Simulation summary

When Mg2NiCu (space group P4/mmm) is calculated with r²SCAN, the intrinsic resistivity at 300 K is 5.8 μΩ cm.